DFT results

Crystal  Symmetry  Functional  Result
Ti3PtAl2C  Fd-3m  r2SCAN meta-GGA  free-carrier plasma energy without interband screening 1.84 eV; lowest plasmon energy 18.49 eV; −ε_1/ε_2 at 633 nm 0.02; absorptance averaged over the solar spectrum in the opaque limit 47 %; visible light transmission (VLT) through a 10 nm film 29 %; mean interband ε″ (800–2500 nm) 38
Mg₆AgIn  P6̄m2  r2SCAN meta-GGA  free-carrier plasma energy without interband screening 5.57 eV; minimum unscreened plasma energy over polarizations 5.51 eV; lowest plasmon energy 11.08 eV; −ε_1/ε_2 at 633 nm 1.3; absorptance averaged over the solar spectrum in the opaque limit 18 %; visible light transmission (VLT) through a 10 nm film 17 %
HfNb₂Cr₈Al  R3m  r2SCAN meta-GGA  free-carrier plasma energy without interband screening 3.51 eV; minimum unscreened plasma energy over polarizations 3.21 eV; lowest plasmon energy 11.74 eV; absorptance averaged over the solar spectrum in the opaque limit 37 %; visible light transmission (VLT) through a 10 nm film 10 %; hyperbolic bandwidth 0.00 eV
Zr₅CdPb₃  P6₃/mcm  r2SCAN meta-GGA  free-carrier plasma energy without interband screening 2.66 eV; minimum unscreened plasma energy over polarizations 1.74 eV; lowest plasmon energy 15.35 eV; absorptance averaged over the solar spectrum in the opaque limit 48 %; visible light transmission (VLT) through a 10 nm film 26 %; hyperbolic bandwidth 0.00 eV
La₄RhIrAu₂  P2/m  r2SCAN meta-GGA  free-carrier plasma energy without interband screening 3.45 eV; minimum unscreened plasma energy over polarizations 3.24 eV; lowest plasmon energy 11.09 eV; −ε_1/ε_2 at 633 nm 0.41; absorptance averaged over the solar spectrum in the opaque limit 44 %; visible light transmission (VLT) through a 10 nm film 33 %
Mg₃Pd₄Si  I4/mmm  r2SCAN meta-GGA  free-carrier plasma energy without interband screening 6.61 eV; minimum unscreened plasma energy over polarizations 6.51 eV; lowest plasmon energy 15.75 eV; −ε_1/ε_2 at 633 nm 1.4; absorptance averaged over the solar spectrum in the opaque limit 29 %; visible light transmission (VLT) through a 10 nm film 54 %
Ni₂SnTe₂  P6₃/mmc  r²SCAN+rVV10  free-carrier plasma energy without interband screening 4.47 eV; minimum unscreened plasma energy over polarizations 2.77 eV; lowest plasmon energy 17.50 eV; absorptance averaged over the solar spectrum in the opaque limit 41 %; visible light transmission (VLT) through a 10 nm film 26 %; hyperbolic bandwidth 0.00 eV
Ni₂IrSi  P4/mmm  r2SCAN meta-GGA  free-carrier plasma energy without interband screening 3.33 eV; lowest plasmon energy 20.13 eV; −ε_1/ε_2 at 633 nm 0.05; absorptance averaged over the solar spectrum in the opaque limit 37 %; visible light transmission (VLT) through a 10 nm film 15 %; hyperbolic bandwidth 0.00 eV